We ran DFT (r2SCAN) on L12 FeNi<sub>3</sub> [Pm-3m] (ε = -3% along [110], all other strain components zero) (remark: without LO-TO splitting) and found that its highest zone-center phonon frequency is 323 cm⁻¹.
When Be3CdZn2Te6 [P3m1] is calculated with r²SCAN+D3(BJ)-ATM, the volume is 26.2 Å³ per atom.
We ran DFT (PBEsol) on TlScS<sub>2</sub> [R-3m] and found that its elastic constant C13 is 36.50 GPa, its elastic constant C33 is 110.9 GPa, its elastic constant C44 is 34.07 GPa, its Poisson's ratio (Hill average) is 0.258, its longitudinal speed of sound in a polycrystal is 4.181 km/s and its transverse speed of sound in a polycrystal is 2.387 km/s.
When fct PtCo (-2.4% [110] uniaxial strain) is calculated with DFT (r2SCAN), the mean transverse strain is 1.582 %.
We ran PET-OMAD-S (machine-learned potential) on Sn<sub>2</sub>Sc<sub>6</sub>SiTe<sub>3</sub> [C2/m] (under 1.5 GPa pressure) and found that its lowest optical phonon at the zone centre (negative if imaginary) is 62.43 cm⁻¹.
When Ga<sub>2</sub>AgCuBr<sub>8</sub> [C2] is calculated with DFT (PBEsol), the shear modulus (Hill average) is 4.61 GPa, the Young's modulus (Hill average) is 11.49 GPa, the highest zone-centre vibration of the computed cell is 272.0 cm⁻¹, the energy of mixing from CuGaBr4 and AgGaBr4 in the I-4 structure is 1.460 meV/atom, the Poisson's ratio (Hill average) is 0.247 and the longitudinal speed of sound in a polycrystal is 1.793 km/s.
We ran optPBE-vdW on TiPSe [Immm] and found that its volume is 17.1 Å³ per atom.
We ran hybrid DFT (HSE06) on Ba<sub>4</sub>AsSe<sub>2</sub>Br [P2/m] (constrained to the Ba<sub>4</sub>AsSe<sub>2</sub>Cl lattice) and found that its computed smallest direct gap is 1.085 eV.
When K2AuBr2Cl2 [Cmmm] (-1.5% biaxial strain in the (001) plane) is calculated with optB86b-vdW, the density of states within about 0.2 eV of the Fermi level is 0.409 states/eV per atom, the energy relative to the unstrained cell is 1.942 meV/atom and the mean in-plane stress, positive in tension is -0.630 GPa.
When Rh2Ir [Immm] is calculated with PET-OMAD-S (machine-learned potential) (remark: without LO-TO splitting), the highest zone-center phonon frequency is 207 cm⁻¹.
When Ge<sub>3</sub>Si<sub>2</sub>C [I-4m2] is calculated with BEEF-vdW, the bulk modulus is 86 GPa.
When B2NP [Pmn21] is calculated with GFN1-xTB (tight binding) (remark: without LO-TO splitting), the highest zone-center phonon frequency is 962 cm⁻¹.